ZrRh (Pnma) was studied in r2SCAN meta-GGA, where its superconducting Tc (mu* = 0.10) equals 0.00 K and its superconducting Tc (mu* = 0.16) equals 0.00 K. Within HSE06 + spin-orbit coupling, holes in SrPtGe3 (I4mm) is found to have a Seebeck coefficient α for a doping density of 1e+18/cm³ at 900 K of -9 μV K⁻¹, a Seebeck coefficient α for a doping density of 1e+19/cm³ at 900 K of -9 μV K⁻¹, a Seebeck coefficient α for a doping density of 1e+20/cm³ at 900 K of -9 μV K⁻¹ and a Seebeck coefficient α for a doping density of 1e+21/cm³ at 900 K of -9 μV K⁻¹. Within r²SCAN + spin-orbit coupling, holes in Na2Pt(OH)6 (P-3) (remark: The holes are so heavy that they may hop rather than move in bands, which the calculation assumes) is found to have a Seebeck coefficient α for a doping density of 1e+18/cm³ at 900 K of 837 μV K⁻¹, a Seebeck coefficient α for a doping density of 1e+19/cm³ at 900 K of 639 μV K⁻¹, a Seebeck coefficient α for a doping density of 1e+20/cm³ at 900 K of 440 μV K⁻¹ and a Seebeck coefficient α for a doping density of 1e+21/cm³ at 900 K of 238 μV K⁻¹. SrVTeO6 (P-31c) (at T = 300 K) was studied in r2SCAN meta-GGA, where its frequency at which the normalised accumulated lattice thermal conductivity for 100 nm crystallites reaches 50% equals 69 1/cm and its frequency at which the normalised accumulated lattice thermal conductivity for 100 nm crystallites reaches 90% equals 203 1/cm. Within HSE06 + spin-orbit coupling, p-type transport in chalcopyrite ZnGeSb2 (I-42d) is found to have a Seebeck coefficient α for a doping density of 1e+18/cm³ at 600 K of 420 μV K⁻¹, a Seebeck coefficient α for a doping density of 1e+19/cm³ at 600 K of 281 μV K⁻¹ and a Seebeck coefficient α for a doping density of 1e+20/cm³ at 600 K of 121 μV K⁻¹. Within r2SCAN meta-GGA, ordered AlSb0.5As0.5 (P-4m2) is found to have a dE_g/dT at room temperature of -0.33 meV/K, a band gap ZPR of -57 meV, a band gap renormalization at room temperature of -125 meV, a ΔE_g (0 K → 300 K) of -68 meV and an average high-frequency dielectric constant ε_∞ of 9.40. Within r2SCAN meta-GGA, ZnWN2 (P63/mmc) is found to have a highest lattice vibrational frequency of 745 1/cm, a mean vibrational frequency of 369 1/cm, a Debye temperature θ_D from the average phonon frequency of 708 K, a largest gap in the phonon spectrum of 195 1/cm, a zero-point energy of 68.6 meV atom⁻¹ and a specific isochoric heat capacity c_v at T = 298 K of 0.270 kJ/(kg K). Within r2SCAN meta-GGA, β-lanthanum scandium borate (R32) is found to have a frequency of the strongest Raman-active phonon of 329 1/cm, a strongest Raman peak area as % of total spectral area of 18, a differential Raman cross section per unit volume of the strongest line of 33 ×10⁻⁹ per cm per sr, a total Raman scattering efficiency of 180 ×10⁻⁹ per cm per sr and an average high-frequency dielectric constant ε_∞ of 3.50.